formula & symmetry & system & functional & me* [m₀] \\
\hline
YInN2 & I41/amd & - & WC & 0.16 \\
KF & Fm-3m & -1% uniaxial strain along [001] & revPBE+D3(BJ) & 0.56 \\